Simulation summary

crystal	space group	measured	method	mean electron mass [m_e]
SbTaO₄	Pc	-	PBEsol	1.39
cubic barium stannate	-	BaSnO3 (cubic perovskite, Pm-3m): electron mass 0.19 m_e (film, 1.6e+19 carriers per cm³, at or below this carrier density)	r2SCAN+D3(BJ)	0.20
LiTaO3	C2/m	-	PBEsol	1.29
Na₃Cl₂I	P3̄m1	-	PBE	0.37